{"formula": "NiFe", "case": "(001) film, about 8 Å thick ({311} on the underlying cubic axes), with Ru for the outermost Fe", "xc": "DFT-PBEsol", "average nearest-neighbor distance [Å]": 2.402, "vertical distance between the top and bottom atoms [Å]": 7.421, "minimum distance d_min from a substitution site to any atom in the rest of the slab [Å]": 2.406}
{"formula": "ordered InSb₀.₅As₀.₅", "sg": "Cm", "case": "(010) face, thickness t = 20.1 Å", "xc": "DFT-PBEsol", "average nearest-neighbor distance [Å]": 2.678, "separation of the film's two opposite outermost atomic planes [Å]": 18.73, "closest atom–atom distance [Å]": 2.614}
{"formula": "MgZn3O4", "sg": "Cm", "case": "(010) surface, 8.1 Å film", "xc": "DFT-PBEsol", "average nearest-neighbor distance [Å]": 1.921, "separation of the film's two opposite outermost atomic planes [Å]": 6.543, "closest atom–atom distance [Å]": 1.860}
{"formula": "SnCu₃O₄", "case": "two-dimensional structure", "xc": "DFT-PBEsol", "average nearest-neighbor distance [Å]": 1.971, "vertical distance between the top and bottom atoms [Å]": 1.521, "lattice constant a [Å]": 5.390, "average distance from Sn to its 4 nearest neighbors [Å]": 2.241, "average distance from Cu to its 4 nearest neighbors [Å]": 1.932}
{"formula": "Ag", "case": "(001) film, about 12 Å thick, with Cu for the outermost Ag", "xc": "DFT (LDA)", "average nearest-neighbor distance [Å]": 2.666, "vertical distance between the top and bottom atoms [Å]": 9.337, "minimum distance d_min from a substitution site to any atom in the rest of the slab [Å]": 2.584}
{"formula": "Ni₂BaP₂", "sg": "I4/mmm", "case": "(101) face, thickness t = 7.5 Å", "xc": "DFT-PBE", "average nearest-neighbor distance [Å]": 2.423, "separation of the film's two opposite outermost atomic planes [Å]": 6.303, "closest atom–atom distance [Å]": 2.179}
{"formula": "c-BN", "case": "(110) face, thickness t = 3.8 Å", "xc": "DFT-PBE", "average nearest-neighbor distance [Å]": 1.486, "separation of the film's two opposite outermost atomic planes [Å]": 2.618, "closest atom–atom distance [Å]": 1.455}
{"formula": "AlGa₃As₂P₂", "sg": "Cm", "case": "(010) face, thickness t = 7.9 Å", "xc": "DFT-r2SCAN", "average nearest-neighbor distance [Å]": 2.359, "separation of the film's two opposite outermost atomic planes [Å]": 6.478, "closest atom–atom distance [Å]": 2.319}